Computed values

compound; space group; method; mean bond length at the Sb site for 2-fold coordination [Å]; mean bond length at the Bi site for 2-fold coordination [Å]
Rb6Na2Au4BiSb3; Cm; hybrid DFT (HSE06); 2.658; 2.739